reaction Ru(EtCp)(dmpd)* → Ru(CH3C(CH2)CHC(CH2)CH2)(EtCp)* + H* on Ru(10-15) precovered with 1.2 dmpd per nm², 1.69 nm² cell, dmpd: 2,4-dimethylpentadienyl; harmonic transition-state theory on RPBE//rev-vdW-DF2 (remark: may be too fast, as any rise to the separated fragments isn't counted; the reactant is unbound in this method, so this means little); log10(kf/s⁻¹) at 200 °C 4.3; log10(kf/s⁻¹) at 300 °C 5.8; log10(kf/s⁻¹) at 400 °C 6.8
reaction Rh(cod)(Cp)* → Rh(cyclo[CH2CH2CHCHCH2CHCHCH])(Cp)* + H* on Rh(211) precovered with 11.2 H per nm², 1.78 nm² cell, cod: 1,5-cyclooctadiene; harmonic transition-state theory on optB88-vdW//rev-vdW-DF2 (remark: the same calculation in rev-vdW-DF2 missed its lab check on clean surfaces' barriers; an adsorbate's ring lies on the surface, and has nearly left its metal; the barrier may be too high, as the path starts above the reactants' lowest state; may be too fast, as any rise to the separated fragments isn't counted); log10(kf/s⁻¹) at 200 °C 3.7; log10(kf/s⁻¹) at 300 °C 5.2; log10(kf/s⁻¹) at 400 °C 6.3
surface reaction CH3C(O)2CHC(CH2)O* + O* ⟶ CH3C(O)2CHC(CH)O* + OH* on the Ir(100) slab; harmonic transition-state theory on optB88-vdW//rev-vdW-DF2 (remark: the same calculation in rev-vdW-DF2 missed its lab check on barriers); log10(kf/s⁻¹) at 200 °C, per site at unit coverages 0.7; log10(kf/s⁻¹) at 300 °C, per site at unit coverages 2.8; log10(kf/s⁻¹) at 400 °C, per site at unit coverages 4.3; log10 of the backward rate constant in site⁻¹ s⁻¹ at 300 °C and unit coverages 2.8
reaction [CH3][N]1[SiH]2[N]([CH3])[C]12[CH3]* → cyclo[C(CH3)N(CH3)SiHN(CH3)]* on Ni/Si-terminated NiSi(010) (axes b < a < c); harmonic transition-state theory on optB88-vdW//rev-vdW-DF2 (remark: the same calculation in rev-vdW-DF2 missed its lab check on barriers; a pose with a barely broken bond is lower; it probably has a faster way to split; an earlier saddle may be higher; further bonds break past the saddle); log10(kf/s⁻¹) at 200 °C 12.7; log10(kf/s⁻¹) at 300 °C 12.7; log10(kf/s⁻¹) at 400 °C 12.8
reaction cyclo[C(CC)CHCHCHCH]* → CHCHCHCHCCC* on Mo(110) precovered with 10.7 O per nm², 1.12 nm² cell; harmonic transition-state theory on rev-vdW-DF2 (remark: this method missed its lab check on clean surfaces' barriers; the layer rearranges into a higher form than its reference, and a lower one may exist; the layer has a lower arrangement that the search missed; the barrier may be far too high, as the path may not begin at the reactant's lowest pose); log10(kf/s⁻¹) at 200 °C -1.3; log10(kf/s⁻¹) at 300 °C 1.3; log10(kf/s⁻¹) at 400 °C 3.1; log10 kr (s⁻¹) for the reverse reaction at 300 °C 5.5
the reaction Hf(N(CH3)2)(NH3)(Cp)* → Hf(NH3)(Cp)* + N(CH3)2* on Hf/N-terminated HfN(100); harmonic transition-state theory on optB88-vdW//rev-vdW-DF2 (remark: the same calculation in rev-vdW-DF2 missed its lab check on barriers); log10(kf/s⁻¹) at 200 °C 2.9; log10(kf/s⁻¹) at 300 °C 4.9; log10(kf/s⁻¹) at 400 °C 6.3; log10 of the backward rate constant in site⁻¹ s⁻¹ at 300 °C and unit coverages 6.3
the reaction Al(CH2CHCH2)* → Al* + CH2CHCH2* on Al-terminated Ni2Al3(10-11); harmonic transition-state theory on r²SCAN+rVV10//rev-vdW-DF2 (remark: the same calculation in rev-vdW-DF2 missed its lab check on barriers); log10(kf/s⁻¹) at 200 °C 3.8; log10(kf/s⁻¹) at 300 °C 5.3; log10(kf/s⁻¹) at 400 °C 6.4; log10 of the backward rate constant in site⁻¹ s⁻¹ at 300 °C and unit coverages -0.1
the reaction RuH2(PF3)4* → RuH(PF3)4* + H* on Al-terminated RuAl(100) precovered with 4.3 C2H5 per nm², 1.61 nm² cell; harmonic transition-state theory on optB88-vdW//rev-vdW-DF2 (remark: the same calculation in rev-vdW-DF2 missed its lab check on clean surfaces' barriers; an adsorbed state may be short-lived; only a state on top of the layer, and a chemisorbed one may have been missed; the program warned about an electronic state; may be too fast, as any rise to the separated fragments isn't counted); log10(kf/s⁻¹) at 200 °C 0.9; log10(kf/s⁻¹) at 300 °C 3.0; log10(kf/s⁻¹) at 400 °C 4.4
elementary step SiF* + H* → HF* + Si* on CoSi2(110) with mixed Co/Si termination; harmonic transition-state theory on RPBE//rev-vdW-DF2; log10(kf/s⁻¹) at 200 °C, per site at unit coverages -10.6; log10(kf/s⁻¹) at 300 °C, per site at unit coverages -6.4; log10(kf/s⁻¹) at 400 °C, per site at unit coverages -3.5; log10 of the backward rate constant in site⁻¹ s⁻¹ at 300 °C and unit coverages 6.9